Calculated properties

Q: What does rVV10 give for C4H3BrN2 (P21/c) (at 1 GPa)?
A: The average electron effective mass is 3.85 mₑ.

Task: estimate the GGA-PBEsol result for ordered Li2Sn0.5Si0.5S3 (Cm).
Answer: average electron effective mass 0.40 mₑ

Q: What does r2SCAN+D3(BJ) give for ordered Al0.5Ga0.5Te (Cm) (-1.5% biaxial strain in the (001) plane) (remark: doubtful)?
A: The average electron effective mass is 0.28 mₑ.

Q: What does LDA give for C22H24S2 (P-1) (remark: doubtful)?
A: The average electron effective mass is 4.77 mₑ.

Q: What does GGA-PBEsol give for m-zirconium(IV) oxide (+1.5% shear strain between [010] and [100])?
A: The average electron effective mass is 1.41 mₑ.

Q: What does r²SCAN give for aluminium nitride (+1.12% shear strain between [11-20] and [1-100])?
A: The average electron effective mass is 0.31 mₑ.

Task: estimate the MS0 result for GaAl5As4Sb2 (P3m1) (remark: doubtful: the gap is so narrow that the bands may be inverted).
Answer: average electron effective mass 0.11 mₑ

Task: estimate the mBJ result for Sr3SnHf2O9 (P4/mmm) (at 1.5 GPa).
Answer: average electron effective mass 0.50 mₑ

Q: What does r2SCAN+D3(BJ) give for C18H24N2O4 (P-1) (at 1 GPa) (remark: doubtful)?
A: The average electron effective mass is 1.10 mₑ.

Q: What does GGA-PBEsol give for Na2MnS2 (Ibam) (remark: not the ground state)?
A: The average electron effective mass is 1.95 mₑ.

Q: What does rVV10 give for C2N2S (Cmce)?
A: The average electron effective mass is 1.50 mₑ.

Q: What does r2SCAN-L give for LiSn2Cl5 (P1) (+3% biaxial strain in the (001) plane)?
A: The average electron effective mass is 1.16 mₑ.

Q: What does r²SCAN give for RbCaH3 (Pm-3m) (+0.8% biaxial strain in the (001) plane) (remark: doubtful)?
A: The average electron effective mass is 0.51 mₑ.

Task: estimate the mBJ result for Au2AlAsSe4 (I-4).
Answer: average electron effective mass 0.52 mₑ

Q: What does LDA give for ordered PbMg0.5Zn0.5S2 (Pm) (on the lattice of Pb2MgZnSe4) (remark: doubtful: a control may not isolate what it is meant to, or may not be quite as described)?
A: The average electron effective mass is 0.52 mₑ.

Task: estimate the GGA-PBEsol result for a sheet of ScSb3Se4Te2 (+3% uniaxial strain in its plane, at right angles to a shortest lattice vector).
Answer: average electron effective mass 0.17 mₑ